First-principles data

With ωB97M-V//ωB97X-D3(BJ), we obtain for gaseous Co(CO)2(NO)(thf) (name: dicarbonyl(nitrosyl)(tetrahydrofuran)cobalt) (remark: spin-contaminated) a change in the cation's energy on relaxing from the neutral's geometry of -0.70 eV.